Computed values

Q: What does PBEsol give for SnSi2 (space group Fm-3m, #225) (remark: doubtful: it includes the strain energy of another functional's geometry)?
A: The energy relative to the I-4m2 structure is 547.5 meV/atom.

Task: estimate the PBEsol result for HfZrO4 (space group I41/a).
Answer: energy relative to the I-4m2 structure -9.92 meV/atom

Q: What does PET-OMAD-S (machine-learned potential) give for SiIn (space group Fm-3m, #225)?
A: The energy relative to the I-4m2 structure is 19.66 meV/atom.

Q: What does PET-MAD-S 1.6 (machine-learned potential) give for wurtzite Si0.5Ge0.5 (space group P63mc, #186)?
A: The energy relative to the I-4m2 structure is -413.7 meV/atom.

Q: What does PET-MAD-S 1.6 (machine-learned potential) give for PbGa (space group R-3m, #166)?
A: The energy relative to the I-4m2 structure is 7.22 meV/atom.

Task: estimate the PET-MAD-S 1.6 (machine-learned potential) result for ordered Sn0.5Ge0.5 (space group F-43m, #216).
Answer: energy relative to the I-4m2 structure -266.3 meV/atom

Task: estimate the PBEsol+D3(BJ) result for CdHgSeTe (space group R3m, #160) (remark: doubtful: it includes the strain energy of another functional's geometry).
Answer: energy relative to the I-4m2 structure 7.84 meV/atom

Q: What does PBE+U give for WVO4 (space group I-4m2, #119) (F222 starting geometry) (remark: doubtful: it includes the strain energy of another functional's geometry)?
A: The energy relative to the I-4m2 structure is 0.14 meV/atom.